DFT results

Pb₃GeSSe₂Te, two-dimensional structure | HSE06 (remark: doubtful) | electron affinity: 3.3 eV
Sb₂Te₃, two-dimensional structure, +4% in-plane uniaxial strain perpendicular to the shortest lattice vector | PBE+D3(BJ) | electron affinity: 4.0 eV
InSbSeTe₂, two-dimensional structure | PBE+D3(BJ) (remark: doubtful) | electron affinity: 4.2 eV
InS, two-dimensional structure, biaxially strained in plane by +0.5% | LDA | electron affinity: 4.0 eV